Calculated properties

Task: estimate the HSE06 on r2SCAN+rVV10 geometries result for a free-standing (110) slab of tetragonal (P42/nmc) Hf₀.₅Zr₀.₅O₂ with 6 cation layers (indices in the a, b, c = 3.6, 3.6, 5.2 Å setting, Hf/Zr alternating plane by plane, adsorbate-free) (remark: this method missed its lab check; it may have no barrier to the lower form; only metastable; the k-mesh can miss a band edge).
Answer: ionisation potential from the bulk valence band maximum averaged over the two faces 8.89 eV

Q: What does HSE06 on r2SCAN+rVV10 geometries give for an unsupported (010) nanosheet comprising 7 cationic layers of orthorhombic Pca21-ZrO₂ (polar c axis, bare surfaces) (remark: not checked against measurements; the k-mesh can miss a band edge)?
A: The E_vac − E_VBM at the surface with the higher E_vac is 8.07 eV, the IE (lower-E_vac face) is 7.95 eV, the electron affinity χ on the side with the higher vacuum level is 3.15 eV, the electron affinity of the surface with the lower vacuum level is 3.04 eV and the calculated E_gap (counting any surface states) is 4.91 eV.

Q: What does r2SCAN+rVV10 give for an unsupported (011) nanosheet comprising 8 cationic layers of orthorhombic Pca21-HfO₂ (polar c axis, -1.5% in-plane biaxial strain, 1 OH⁻ on the P+ face and 1 H⁺ on the P− face per 36 Å²) (remark: the same calculation in HSE06 missed its lab check; sensitive to the arrangement of H; the k-mesh can miss a band edge)?
A: The bulk-referenced ionization potential of the positively polarized surface is 7.33 eV and the bulk-based ionization potential (IP) of the negative polar face is 6.37 eV.